DFT results

When a ZrSi2(010)/BaS(100) junction is calculated with r2SCAN+rVV10 (remark: this method failed a lab check: work of separation), the work of separation W_sep is 1.01 J/m2.